Crystal  Space group  System  Theory  Remark  Result
InCdTiCl6  P312  -  SevenNet-l3i5 (machine-learned potential)  -  elastic stiffness coefficient c44 5.42 GPa; Poisson's ratio νH in the Hill approximation 0.352; polycrystalline longitudinal sound velocity 2.803 km/s; isotropic aggregate VS 1.341 km/s; ΘD (elastic) 145.1 K
TaMoSi  P-62m  -  PET-OMat-S (machine-learned potential)  -  elastic stiffness coefficient c44 140.2 GPa; Poisson's ratio νH in the Hill approximation 0.266; polycrystalline longitudinal sound velocity 5.878 km/s; isotropic aggregate VS 3.321 km/s; ΘD (elastic) 441.7 K
Ni3HgAl2  P4/mmm  -  PET-OMat-S (machine-learned potential)  -  elastic stiffness coefficient c44 70.06 GPa; Poisson's ratio νH in the Hill approximation 0.332; polycrystalline longitudinal sound velocity 4.812 km/s; isotropic aggregate VS 2.413 km/s; ΘD (elastic) 340.5 K
GaSc₃  Pm3̄m  -  optPBE-vdW  -  elastic stiffness coefficient c44 41.43 GPa; Poisson's ratio νH in the Hill approximation 0.263; polycrystalline longitudinal sound velocity 5.276 km/s; isotropic aggregate VS 2.990 km/s; ΘD (elastic) 358.9 K
CdMgSTe  R3m  -  PET-MAD-S 1.6 (machine-learned potential)  -  elastic stiffness coefficient c44 15.00 GPa; Poisson's ratio νH in the Hill approximation 0.336; polycrystalline longitudinal sound velocity 3.988 km/s; isotropic aggregate VS 1.981 km/s; ΘD (elastic) 215.6 K
CaAl2SnO6  P-3m1  -  MACE-MPA-0+D3(BJ) (machine-learned potential)  -  elastic stiffness coefficient c44 96.16 GPa; Poisson's ratio νH in the Hill approximation 0.357
AuAgCs₂Te₂  P6̄m2  -  vdW-DF3-opt1  -  elastic stiffness coefficient c44 13.15 GPa; Poisson's ratio νH in the Hill approximation 0.288; polycrystalline longitudinal sound velocity 2.791 km/s; isotropic aggregate VS 1.523 km/s; ΘD (elastic) 153.2 K
InTi₄C₂O  P6̄m2  -  MACE-MPA-0 (machine-learned potential)  -  elastic stiffness coefficient c44 52.96 GPa; Poisson's ratio νH in the Hill approximation 0.287; polycrystalline longitudinal sound velocity 6.804 km/s; isotropic aggregate VS 3.717 km/s; ΘD (elastic) 530.0 K
Sn₄FeSc₂Ge₂  I4/mmm  -  r2SCAN  -  elastic stiffness coefficient c44 26.54 GPa; Poisson's ratio νH in the Hill approximation 0.332; polycrystalline longitudinal sound velocity 4.280 km/s; isotropic aggregate VS 2.148 km/s; ΘD (elastic) 259.1 K
HfTlAg₃S₄  P4̄3m  -  BLYP  -  elastic stiffness coefficient c44 4.98 GPa; Poisson's ratio νH in the Hill approximation 0.366; polycrystalline longitudinal sound velocity 2.676 km/s; isotropic aggregate VS 1.229 km/s; ΘD (elastic) 131.7 K
Fe₁₂Pt₃Co  P4/mmm  -  EAM (force field)  doubtful: it relaxed to a cell whose proportions differ from the given one's by over 8%  elastic stiffness coefficient c44 128.8 GPa; Poisson's ratio νH in the Hill approximation 0.325; polycrystalline longitudinal sound velocity 5.393 km/s; isotropic aggregate VS 2.744 km/s; ΘD (elastic) 405.1 K
ZnMg₂O₃  P3̄m1  -  SevenNet-l3i5 (machine-learned potential)  -  elastic stiffness coefficient c44 63.28 GPa; Poisson's ratio νH in the Hill approximation 0.281; polycrystalline longitudinal sound velocity 7.448 km/s; isotropic aggregate VS 4.112 km/s; ΘD (elastic) 637.0 K
GaNiIrLi  F4̄3m  on the lattice of MgIrNiGa  PBEsol  -  elastic stiffness coefficient c44 76.36 GPa; largest atomic spin magnetic moment 0.000 μB; Poisson's ratio νH in the Hill approximation 0.283; polycrystalline longitudinal sound velocity 4.145 km/s; isotropic aggregate VS 2.279 km/s; ΘD (elastic) 318.3 K
Sn₃ZrS₇Se  R3m  -  MACE-MPA-0 (machine-learned potential)  -  elastic stiffness coefficient c44 18.41 GPa; Poisson's ratio νH in the Hill approximation 0.242; polycrystalline longitudinal sound velocity 3.911 km/s; isotropic aggregate VS 2.282 km/s; ΘD (elastic) 258.8 K
Mo₂Ta₄C₃  P3m1  -  PET-OMat-S (machine-learned potential)  -  elastic stiffness coefficient c44 92.17 GPa; Poisson's ratio νH in the Hill approximation 0.297; polycrystalline longitudinal sound velocity 5.541 km/s; isotropic aggregate VS 2.979 km/s; ΘD (elastic) 415.9 K
SnAl₂N  P6₃/mmc  -  PET-MAD-S 1.6 (machine-learned potential)  doubtful: it relaxed to a cell whose proportions differ from the given one's by over 8%  elastic stiffness coefficient c44 24.65 GPa; Poisson's ratio νH in the Hill approximation 0.351; polycrystalline longitudinal sound velocity 5.253 km/s; isotropic aggregate VS 2.514 km/s; ΘD (elastic) 344.6 K